Calculated properties

At the harmonic transition-state theory on optB88-vdW//rev-vdW-DF2 level, *(CH3)3CNH2 → *CH3C(CH2)(CH3)NH2 + *H on CH2CHCHCH2*-precovered Mo(110), 1.8 CH2CHCHCH2* nm⁻² (lateral cell area: 1.12 nm²) (remark: the same calculation in rev-vdW-DF2 missed its lab check on clean surfaces' barriers; the layer has a lower arrangement that the search missed; any barrier to entering the layer is left out; may be too fast, as any rise to the separated fragments isn't counted) shows a log10 of the probability of reaction per impinging gas molecule at 300 °C, provided the layer does not block it of -0.1.
According to harmonic transition-state theory on r2SCAN+rVV10//rev-vdW-DF2, α-H elimination from adsorbed CpRu(CO)2(C2H5) to CpRu(CO)2(CHCH3)* + H* on Ru(10-15) precovered with 8.9 CO/nm² (lateral cell area: 1.69 nm²) (remark: the same calculation in rev-vdW-DF2 missed its lab check on clean surfaces' barriers; any barrier to entering the layer is left out; may be too fast, as any rise to the separated fragments isn't counted) has a log10 of the probability of reaction per impinging gas molecule at 300 °C, provided the layer does not block it of 0.0.
According to binary-encounter-Bethe (BEB) theory on G0W0 levels//ωB97X-D3(BJ), gaseous RuH(CO)3 (name: tricarbonylhydridoruthenium) (remark: not checked against measurements) has a total cross section for ionization by electron impact at 10 eV of 0.233 Å², a total cross section for ionization by electron impact at 12 eV of 1.15 Å², a total cross section for ionization by electron impact at 15 eV of 2.51 Å², a total cross section for ionization by electron impact at 20 eV of 5.35 Å², a total cross section for ionization by electron impact at 30 eV of 10.0 Å² and a total cross section for ionization by electron impact at 50 eV of 14.1 Å².
At the r²SCAN level, Br on F's site in rhombohedral YOF (R-3m) shows a number of singly occupied orbitals in the +2 charge state of 0.0, a number of singly occupied orbitals in the +1 charge state of 1 and a number of singly occupied orbitals in the 0 charge state of 0.0.
At the r2SCAN on HSE06 geometries level, a complex of titanium replacing silicon and oxygen replacing carbon in 4H-silicon carbide (P6_3mc) (4H polytype, charge +1, spin 1/2, on the hexagonal site of C and the quasi-cubic site of Si, about Cs symmetry, nucleus: Si with 4 C at 1.86 to 1.91 Å, 3.24 Å from the atom with the most spin) shows an atomic spin population (Voronoi partitioning) of 0.015 electrons.
According to r2SCAN molecular dynamics, the recoil ejection of HfF from the surface of rearranged form of amorphous HfO2 with F, then modified (added HF: 1.7 per nm²) (HfF given 12.23 eV along the outward surface normal as one unit, bound by 4 Hf-F and 1 Hf-O bonds, Hf 1.84 Å beneath the top atom, 1.19 nm² cell, T = 0 K, one MD run, leaving fragment counted as the kicked atoms and any ligands that stayed on them, without those that detached) (remark: may be off, as the trajectory didn't conserve energy well; a learned potential made the glass) has a restoring force on the departing fragment at 16.3 fs of 6.72 eV/Å, a restoring force on the departing fragment at 32.8 fs of 8.60 eV/Å, a restoring force on the departing fragment at 56.8 fs of 4.59 eV/Å, a restoring force on the departing fragment at 92.8 fs of -0.45 eV/Å, a restoring force on the departing fragment at 127.3 fs of -1.25 eV/Å and a restoring force on the departing fragment at 157.3 fs of 1.26 eV/Å.
According to HSE06 (relaxed in HSE06), an interstitial O2 molecule in a-GaZnO with Ga:Zn = 1:2 (relative to O2 in the gas phase, Fermi level at the CBM, averaged over positions next to voids) (remark: a learned potential made the glass; not checked against measurements, and a related check on crystals missed; without dispersion) has a formation energy in charge state 0 of 0.50 eV, a formation energy in charge state -1 of -0.25 eV and a formation energy in charge state -2 of -0.93 eV.
At the PBEsol level, wurtzite AlN with Y on 8.33% of the cation sites ((0001) film at 0% biaxial strain, one quasi-random Al44Y4N48 cell, uniform polarization reversal through the layered hexagonal structure) (remark: not checked against measurements) shows a switching barrier Eb of 366.5 meV per formula unit and an energy of the switched state referenced to the as-built state, dopants staying on the same sites of 0.4 meV per formula unit.
According to HSE06, Pt on Ga's site in zinc-blende GaP (F-43m) (charge +1, spin 1, about Cs symmetry, nucleus: P with 1 Pt at 2.32 Å and 3 Ga at 2.37 to 2.41 Å, 2.32 Å from the atom with the most spin, mean of 2 alike) (remark: the ground state is unsure; the isotropic part lacks core polarization) has a ³¹P principal hyperfine coupling constant (smallest in magnitude) of 21.4 MHz, an intermediate-magnitude principal value of the ³¹P hyperfine tensor of 37.0 MHz and a strongest principal phosphorus-31 hyperfine coupling of 124 MHz.
At the r2SCAN with HSE06 band edges level, N on O's site in Aurivillius-phase SrBi2Ta2O9 (Cmc21) (on the 8b site with 1 Ta neighbours at a mean 1.89 Å) (remark: a further charge may be stable; this method missed its lab check) shows a maximum stable charge state of 5 e and a lowest thermodynamically stable charge state of -1 e.
At the r2SCAN+rVV10 level, bare anatase TiO2(101) (remark: a thin slab's edges, which may be those of its other face) shows a conduction band minimum relative to the vacuum level of -4.99 eV.
At the r2SCAN on HSE06 geometries level, Zn on Al's site next to Zr on Al's site in wurtzite AlN (P63mc) (charge -1, spin 1/2, about Cs symmetry, nucleus: N with 3 Al at 1.86 to 1.87 Å and 1 Zr at 2.26 Å, 2.26 Å from the atom with the most spin) (remark: in a test radical the isotropic part was over 25% off the all-electron value) shows an isotropic hyperfine parameter A_iso of ¹⁴N of -0.54 MHz and a dipolar hyperfine coupling T of ¹⁴N (A∥ = A_iso + 2T) of 1.36 MHz.
At the LAK on r2SCAN geometries level, a Ga atom (bonded to 4 O; 3.27 Å from the defect) at an O vacancy holding one H (charge -1; as H on metal; the missing O was bonded to 3 Ga; nearest metals Ga at 1.7 Å, Ga at 1.9 Å, Ga at 2.1 Å, Ga at 3.1 Å and Ga at 3.3 Å) in Ga2O3 in the amorphous phase (remark: such values missed their lab check; a learned potential made the glass; metals trap two of the electrons; includes a lasting rearrangement of the glass; the sign means little, as η is near 1) shows a nuclear quadrupole coupling constant C_Q of ⁷¹Ga of 16.6 MHz.
At the TASK level, V_O with added H near the a-HfO2/a-SiO2 interface (1.5 Å from interface 1 on the amorphous SiO2 side) (remark: one site in one model; a metastable level in HSE06; the defect moves or rebonds away from this site; includes a wider rearrangement of the stack; the same calculation in HSE06 missed its lab check) shows a thermodynamic transition level ε(0/-1) relative to the valence band maximum of amorphous HfO2 of 3.17 eV.
According to HSE06, a complex of phosphorus replacing silicon and boron replacing silicon in low quartz (silica) (net magnetization 0 μB (q = 0), 1 μB (q = -1), metastable geometry for q = 0) (remark: one charge is never the lowest (negative U); such energies were too low in their lab check) has a vertical absorption energy for exciting an electron from the defect at charge -1 to the conduction band of 4.01 eV and a vertical photoluminescence energy for hole capture at charge -1 of 3.82 eV.
At the r2SCAN ΔSCF on HSE06 geometries level, an O atom (bonded to 1 H at 0.97 Å, 1 Ga at 1.85 Å and 1 Zn at 1.94 Å; bonded to the added H; 1.5 Å into the amorphous InGaZnO4 from the interface) at Sn on Ga's site with added H (charge +2; 2.0 Å into the amorphous InGaZnO4 from the interface) in a stack of bilayer of a-Al2O3 on top of a-InGaZnO4 (remark: atoms' shifts narrowly missed their lab check; one small model of the interface; includes a wider rearrangement of the stack) shows an O 1s binding energy shift relative to the average inside the defect-free amorphous InGaZnO4 of 1.92 eV.